Compound, Symmetry, Method, Remark, Energy of mixing from W3MoSe4Te4 and W3MoSe4S4 in the Pm structure [meV/atom]
monoclinic W3MoSe4Te2S2, No. 6, LDA+SOC, doubtful: it includes the strain energy of another functional's geometry, 12.76